compound	system	functional	remark	result
GaN	point defect Mo_Ga, μ_tot(q = +3) = 0 μB, μ_tot(q = +2) = 1 μB	DD-r²SCAN + one-dimensional multiphonon theory with HSE06 coupling	other routes probably dominate; the repulsion is overstated; such values missed their lab check badly, and real capture can be far faster	hole capture cross-section σp at room temperature via direct multiphonon emission, defect charge q = +2 before capture 1.8e-22 cm²
exit-channel complex of the gas-phase Al(CH3)2Cl + Zn(C2H5)2 → Al(C2H5)(CH3)2 + Zn(C2H5)Cl ligand exchange	spin multiplicity 1	ωB97X-D3(BJ)	-	scissile Al–Cl bond distance 2.27 Å; MBO of the Al–Cl bond that breaks in the reaction 0.63; scissile Zn–C bond distance 3.47 Å; MBO of the Zn–C bond that breaks in the reaction 0.00; Al–C distance (bond formed in the reaction) 1.96 Å; aluminum-carbon bond order from Mayer analysis for the bond that the reaction forms 1.03
amorphous InGaZnO4 of low density (5.24 g/cm³)	O atom (neighbours Ga at 1.89 Å (which has 4 O), Ga at 2.00 Å (3 O), In at 2.16 Å (5 O); 2.86 Å from the defect) at an O vacancy (charge 0; the missing O was bonded to 1 Ga and 2 Zn; nearest metals Ga at 1.4 Å, Zn at 1.6 Å, Zn at 2.4 Å, Zn at 3.2 Å and In at 3.5 Å)	HSE06 ΔSCF on r²SCAN geometries	not checked against measurements; a learned potential made the glass	O 1s core-level binding energy shift relative to the O average in the defect-free film 0.04 eV
substitutional Ge impurity at a lattice site 3.8 Å beneath the (100) surface of Ir	-	RPBE on rescaled rev-vdW-DF2 geometries	the same calculation in rev-vdW-DF2 missed its lab check on pure metals; the real surface reconstructs, unlike this one	substitution energy E_sub (Ge on the Ir site, elemental solid reference states) 0.55 eV
amorphous Si2N2O with 1.7 NH2, 3.4 OH and 3.4 NH per nm²	reaction O-H* + SiHCl3 → O-SiHCl2* + HCl, 1.18 nm² cell, gas at 10 Pa	transition-state theory on HSE06-D3(BJ)//r²SCAN+rVV10	r2SCAN+rVV10 missed its lab check on sticking probabilities; its edge-sharing tetrahedra may be unusually reactive; one patch of a glass that a learned potential made; the adsorbed by-product has given its proton to another atom; the slab has a lower form	log10 of the backward rate constant (s⁻¹) at 250 °C 1.8
free-standing HfO2 slab (parent phase: polar orthorhombic Pca21, orientation: (111), cation layers: 5)	polar axis [001], adsorbed species: NH2⁻ (positive face) and H⁺ (negative face), 1 each per 45 Å²	one-shot HSE06 on r²SCAN+rVV10 orbitals and geometries	not checked against measurements	surface energy per unit area (mean of both faces, relative to the crystal and free NH3 at 0 K) 1.05 J/m2; E_form from bulk monoclinic P21/c and free molecular NH3 at 0 K 365.6 meV per cation; parent-crystal ΔE vs. bulk monoclinic (P21/c) 71.9 meV per cation; NH3 adsorption energy per pair of charges placed on the faces, relative to the clean slab (negative if exothermic) -1.733 eV
a-SiO2 surface, OH coverage 4.1 nm⁻²	reaction O-H* + SiH4 → O-SiH3* + H2 (first ligand exchange), in-plane supercell area 1.45 nm²	r²SCAN+rVV10	one patch of a glass that a learned potential made	formed Si-O bond length in the final state (FS) 1.66 Å; formed H-O bond length in the final state (FS) 0.97 Å
amorphous In-Zn oxide (In:Zn = 2:1)	O atom (bonded to 3 In and 1 Zn at 2.09 to 2.21 Å), defect-free, quenched sample 2	r²SCAN with semicore states	such values missed their lab check; a learned potential made the glass; the sign means little, as η is near 1	C_Q(¹⁷O) 2.29 MHz